## monoclinic WO3 (space group No. 14), ε_[100] = -3%, uniaxial
PET-OMat-S (machine-learned potential) results
remark: without LO-TO splitting
highest phonon wavenumber at q = 0 (without LO–TO splitting): 1009 cm^-1

## ScIrSn (space group F-43m)
LDA results
remark: without LO-TO splitting
highest phonon wavenumber at q = 0 (without LO–TO splitting): 224 cm^-1

## cobalt aluminum silicide Co2AlSi2 (space group No. 164)
PBEsol results
remark: without LO-TO splitting
highest phonon wavenumber at q = 0 (without LO–TO splitting): 438 cm^-1

## Pb4CdS3Se2 (space group No. 107)
MACE-MPA-0 (machine-learned potential) results
remark: without LO-TO splitting
highest phonon wavenumber at q = 0 (without LO–TO splitting): 225 cm^-1